Calculated properties

compound, case, functional, remark, intrinsic-atomic-orbital (IAO) charge of Ag (ground state) [e]
amorphous In3GaZn2O8 capped with amorphous HfO2, added Ag atom (bonded to 3 O at 2.18 to 2.35 Å and 1 Zn at 2.59 Å; 0.5 Å into the amorphous In3GaZn2O8 from the interface) at interstitial Ag (charge +1; 0.5 Å into the amorphous In3GaZn2O8 from the interface) in a stack, HSE06, one small model of the interface; includes a wider rearrangement of the stack; atoms move off their sites, 0.73